Simulation summary

Formula, Symmetry, System, Method, Remark, Result
"aqueous conversion of [Mn(C3H4N2)(H2O)5]²⁺ (octahedral, sextet, ligand bound by 1 ring N, protonated at ring N) to [Mn(C3H4N2)(H2O)4]²⁺ (trigonal bipyramidal, sextet, ligand bound by 1 ring N, protonated at ring N)", -, "balanced by liquid water; ligand, in any protonation state: pyrazole", ωB97M-V/SMD//B3LYP-D4 with no outer waters, not checked against measurements, Gibbs energy change under standard-state conditions at 25 °C 18.9 kJ mol⁻¹
polar orthorhombic (Pca21) Hf0.5Zr0.5O2 with W on 6.25% of the cation sites and compensating vacancies on 3.12% of the cation sites, -, "stress-free, one quasi-random Zr15Hf14W2O64 cell, lowest unconstrained path found for polarization reversal in 32 formula units", DFT (LDA), not checked against measurements, barrier height for polarization switching 27.1 meV per formula unit
InGaZnO4, "P2/m, no. 10", "W incorporated on the In sublattice neighboring an In vacancy, Ga and Zn ordered in rows, charge +2, spin 1, on the In site with 6 O at a mean 2.19 Å and the In site with 6 O at a mean 2.19 Å, about C2 symmetry", r2SCAN on HSE06 geometries, -, total gallium spin population -0.01 electrons; total indium spin population -0.02 electrons; total oxygen spin population 1.95 electrons; total tungsten spin population 0.00 electrons; total zinc spin population 0.09 electrons
clean (001) face of TiSi2 in the C54 structure, -, "C atom (bonded to 3 H and C; one of 4 alike) of intact adsorbed SiH2(NEt2)2, surface coverage 0.64 nm⁻²", PBEsol ΔSCF on r2SCAN+rVV10 geometries, "not checked against measurements; the thin slab distorts; the surface is metastable, as it has a lower form; partly dissociated, with a bond stretched by over 18%", "core-level C 1s binding-energy shift (relative to C bonded to 3 H and C in gaseous SiH2(NEt2)2, after adding the adsorbate-free surface's work function) -1.40 eV"
NiCo2S4, Fd-3m, r2SCAN structure, DFT-HSE06, -, mean Fermi velocity v_F 4.56 ×10⁵ m/s
reaction of [Au(H2O)2]⁺ with C2H8N2 in water to give [Au(C2H9N2)(OH)]⁺ and H2O, -, "ligand, in any protonation state: ethylenediamine", ωB97M-V/C-PCM//B3LYP-D4 with no outer waters, the same calculation in ωB97M-V/SMD missed its lab check, log₁₀ K_bind (25 °C) 17.6
amorphous phase of In-Ga-Zn-O with 4:2:3 cation stoichiometry, -, "Zn atom (bonded to 5 O at 1.96 to 2.47 Å), sample 6, generated by quenching, no defect introduced", r2SCAN with semicore states, such values missed their lab check; a learned potential made the glass, ⁶⁷Zn quadrupole coupling C_Q (eQV_zz/h) 13.0 MHz
CH3N(CH3)CH2CH2NCH2 adsorbed on Ni/Si-terminated NiSi(111), -, -, rev-vdW-DF2, -, "change in zero-point vibrational energy (ZPVE) upon adsorption 0.09 eV; adsorbate net charge from Bader charge analysis -1.34 e; ΔWF on adsorption, 1.16 nm² per adsorbate -1.47 eV; ω_max of the adsorbate (harmonic) 3039 1/cm"
gaseous CoMe(CO)4⁺, -, cation of: tetracarbonyl(methyl)cobalt, ωB97M-V//ωB97X-D3(BJ), -, lowest-energy spin multiplicity 2
"the aqueous conversion of [Cu(NCS)(H2O)3] (tetrahedral, singlet, ligand bound by 1 N) to [Cu(NCS)(H2O)2] (T-shaped, singlet, ligand bound by 1 N)", -, "balanced by liquid water; ligand, in any protonation state: thiocyanate", ωB97M-V/SMD//B3LYP-D4 with 12 explicit outer waters and a learned potential's vibrations, not checked against measurements; unsure by about 10 kJ/mol, Gibbs energy change under standard-state conditions at 25 °C 7.0 kJ mol⁻¹
*CH2C(O)CHCHC(CC)CC + *O → *CH2C(O)CHCC(CC)CC + *OH on Ru(10-11), -, -, harmonic transition-state theory on r2SCAN+rVV10//rev-vdW-DF2, the same calculation in rev-vdW-DF2 missed its lab check on barriers, "log10 of the site-normalized forward rate constant in s⁻¹ at unit coverages, 200 °C -8.4; log10 of the site-normalized forward rate constant in s⁻¹ at unit coverages, 300 °C -4.5; log10 of the site-normalized forward rate constant in s⁻¹ at unit coverages, 400 °C -1.8; log10 of the reverse rate constant in s⁻¹ at 300 °C, per site at unit coverages 0.2"
TiSi, "Pnma, no. 62", "freestanding [100]-oriented nanowire, 0.76 nm in diameter,, 20 atoms/cell, cell formula Ti10Si10", DFT-r2SCAN, "this method missed its lab check on elements' work functions; magnetic here, unlike the bulk, perhaps spuriously", WF 3.94 eV
amorphous Ta2O5 with 4.7×10¹⁴ OH/cm², -, "reaction AcOH* → AcOH at a full inhibitor layer of acetic acid (bound by AcOH + OH* → C2H3O2* + H2O; 3.9 per nm²), simulation cell cross-section 1.27 nm²", transition-state theory on ωB97M-V//r2SCAN+rVV10, r2SCAN+rVV10 missed its lab check on layers' densities and losses; an unconfirmed saddle; one patch of a glass that a learned potential made; the loss may only thin the layer; the saddle may be that of another motion; the slab has a lower form; with estimated vibrations, "log10(net TOF / s⁻¹) at 150 °C, without competing reactions 0.9; log10(net TOF / s⁻¹) at 250 °C, without competing reactions 3.3; log10(net TOF / s⁻¹) at 350 °C, without competing reactions 5.0; log10(net TOF / s⁻¹) at 450 °C, without competing reactions 6.2"
amorphous In-Zn oxide (In:Zn = 1:2), -, "Zn atom (neighbours O at 1.88, 1.90 and 1.90 Å; nearest metal Zn at 2.83 Å; 2.55 Å from the defect) at an O vacancy (charge +2; the missing O was bonded to 3 In and 1 Zn; nearest metals In at 2.3 Å, Zn at 2.5 Å, In at 2.7 Å, In at 3.2 Å and In at 3.3 Å)", LAK ΔSCF on r2SCAN geometries, "not checked against measurements; a learned potential made the glass; without the cell's charged background, about 0.2 eV higher per unit of positive charge", "E_B(Zn 2p) − ⟨E_B(Zn 2p, defect-free film)⟩ 0.54 eV"
F-covered Ir(111) (1.0 F atoms per nm² on the terrace), -, "etch step *IrF4 + *F → IrF5(g) (the Ir is an adatom, and takes F from the terrace), 1.02 nm^2 surface supercell", RPBE//r2SCAN+rVV10, not checked against measurements; a higher saddle may lie on the way; other bonds change too; the open-shell product is less sure, "max_(i<j) (E_j − E_i) along the reaction path, including desorption 2.04 eV"
(-111)-oriented monoclinic HfO2 after surface hydroxylation (2.3 × 10¹⁴ terminal and 2.3 × 10¹⁴ bridging OH groups/cm²), -, "C atom (in C7H9Ru; bonded to H, 2 C and Ru; one of 4 alike) of the adsorbed product of the step O-H* + Ru(EtCp)(dmpd) → O-Ru(EtCp)* + Hdmpd (dmpd = 2,4-dimethylpentadienyl), surface coverage 0.76 nm⁻²", r2SCAN+rVV10, the product may have lower forms, r(C-H) 1.08 Å; min. C-C bond distance 1.43 Å; longest C-C bond distance 1.44 Å; r(C-Ru) 2.11 Å; perpendicular height above the outermost heavy atom of the adsorbate-free substrate 2.7 Å